DFT results

## interstitial hydrogen in amorphous indium gallium oxide (In:Ga = 1:1), -1 charge state, H–In bond lengths 1.77 Å and 2.15 Å, shortest H···O distance 2.54 Å
DFT-r2SCAN results
remark: a learned potential made the glass; this method's wavenumbers just missed their lab check
wavenumber of the stiffest harmonic H mode: 1684 cm^-1
net Bader charge of H: -0.42 e

## an O vacancy holding one H in amorphous InGaZnO4 (cooled at 270 K/ps), charge +1, with H bonded to Ga at 1.63 Å, In at 2.29 Å, In at 2.34 Å, and 2.64 Å from the nearest O
DFT-r2SCAN results
remark: a learned potential made the glass; this method's wavenumbers just missed their lab check
wavenumber of the stiffest harmonic H mode: 1572 cm^-1
net Bader charge of H: -0.48 e

## a-In-Ga-Zn-O (In:Ga:Zn = 5:1:6) containing an H_i defect, -1 charge state, H–Zn bond lengths 1.64 Å and 1.71 Å, shortest H···O distance 2.65 Å
DFT-r2SCAN results
remark: a learned potential made the glass; this method's wavenumbers just missed their lab check
wavenumber of the stiffest harmonic H mode: 1634 cm^-1
net Bader charge of H: -0.43 e

## one H sitting in an O vacancy of amorphous In-Zn oxide having In:Zn = 1:5, q = +1, d(H–Zn) = 1.71, 1.84 Å, d(H–In) = 2.15 Å, nearest H···O = 2.75 Å
DFT-r2SCAN results
remark: a learned potential made the glass; this method's wavenumbers just missed their lab check
wavenumber of the stiffest harmonic H mode: 1368 cm^-1
net Bader charge of H: -0.48 e

## H_O (one H on an O site) in amorphous In-Ga-Zn oxide with In:Ga:Zn = 1:4:1, -1 charge state, H–Ga bond lengths 1.59 Å and 1.93 Å, shortest H···O distance 2.46 Å
DFT-r2SCAN results
remark: a learned potential made the glass; this method's wavenumbers just missed their lab check
wavenumber of the stiffest harmonic H mode: 1856 cm^-1
net Bader charge of H: -0.46 e

## a-In-Ga-Zn-O (In:Ga:Zn = 3:1:1) containing an H_i defect, -1 charge state, H–In bond lengths 1.82 Å and 2.17 Å, shortest H···O distance 2.62 Å
DFT-r2SCAN results
remark: a learned potential made the glass; this method's wavenumbers just missed their lab check
wavenumber of the stiffest harmonic H mode: 1485 cm^-1
net Bader charge of H: -0.45 e

## interstitial H in amorphous In-Ga-Zn oxide (In:Ga:Zn = 2:2:1), charge -1, with H bonded to In at 1.79 Å, In at 2.30 Å, In at 2.42 Å, and 2.40 Å from the nearest O
DFT-r2SCAN results
remark: a learned potential made the glass; this method's wavenumbers just missed their lab check
wavenumber of the stiffest harmonic H mode: 1576 cm^-1
net Bader charge of H: -0.44 e

## an O vacancy holding one H in amorphous In-Zn oxide (In:Zn = 2:1), charge -1, with H bonded to In at 1.76 Å, Zn at 1.84 Å, and 2.27 Å from the nearest O
DFT-r2SCAN results
remark: a learned potential made the glass; this method's wavenumbers just missed their lab check
wavenumber of the stiffest harmonic H mode: 1717 cm^-1
net Bader charge of H: -0.45 e

## one H sitting in an O vacancy of amorphous Ga-Zn oxide having Ga:Zn = 5:1, Zn–H–Ga bridge in charge state -1, Zn–H 1.67 Å, H–Ga 1.78 Å, min. H···O separation 2.37 Å
DFT-r2SCAN results
remark: a learned potential made the glass; this method's wavenumbers just missed their lab check
wavenumber of the stiffest harmonic H mode: 1430 cm^-1
net Bader charge of H: -0.46 e

## one H sitting in an O vacancy of amorphous In-Ga oxide having In:Ga = 3:1, -1 charge state, H–In bond lengths 1.78 Å and 2.36 Å, shortest H···O distance 2.54 Å
DFT-r2SCAN results
remark: a learned potential made the glass; this method's wavenumbers just missed their lab check
wavenumber of the stiffest harmonic H mode: 1599 cm^-1
net Bader charge of H: -0.44 e

## H_O (one H on an O site) in amorphous In-Ga-Zn oxide with In:Ga:Zn = 1:2:1, Ga–H–Zn bridge in charge state +1, Ga–H 1.64 Å, H–Zn 1.86 Å, min. H···O separation 2.81 Å
DFT-r2SCAN results
remark: a learned potential made the glass; this method's wavenumbers just missed their lab check
wavenumber of the stiffest harmonic H mode: 1633 cm^-1
net Bader charge of H: -0.45 e

## interstitial H in amorphous In-Ga oxide (In:Ga = 1:5), charge -1, with H bonded to Ga at 1.62 Å, In at 2.02 Å, and 2.61 Å from the nearest O
DFT-r2SCAN results
remark: a learned potential made the glass; this method's wavenumbers just missed their lab check
wavenumber of the stiffest harmonic H mode: 1730 cm^-1
net Bader charge of H: -0.44 e

## interstitial hydrogen in amorphous indium silicon oxide (In:Si = 5:1), defect charge -1, In–H bond of 1.79 Å, H to nearest O 2.35 Å
DFT-r2SCAN results
remark: a learned potential made the glass; this method's wavenumbers just missed their lab check
wavenumber of the stiffest harmonic H mode: 1460 cm^-1
net Bader charge of H: -0.41 e

## a-In-Ga-Zn-O (In:Ga:Zn = 3:1:2) containing an H_i defect, Zn–H–In bridge in charge state -1, Zn–H 1.77 Å, H–In 1.88 Å, min. H···O separation 2.40 Å
DFT-r2SCAN results
remark: a learned potential made the glass; this method's wavenumbers just missed their lab check
wavenumber of the stiffest harmonic H mode: 1438 cm^-1
net Bader charge of H: -0.45 e

## one H trapped in an O vacancy in amorphous Ga2O3, defect charge -1, Ga–H bond of 1.54 Å, H to nearest O 2.45 Å
DFT-r2SCAN results
remark: a learned potential made the glass; this method's wavenumbers just missed their lab check
wavenumber of the stiffest harmonic H mode: 1974 cm^-1
net Bader charge of H: -0.41 e

## interstitial H in amorphous In-Zn oxide (In:Zn = 5:1), charge -1, with H bonded to In at 1.87 Å, In at 2.15 Å, and 2.56 Å from the nearest O
DFT-r2SCAN results
remark: a learned potential made the glass; this method's wavenumbers just missed their lab check
wavenumber of the stiffest harmonic H mode: 1280 cm^-1
net Bader charge of H: -0.42 e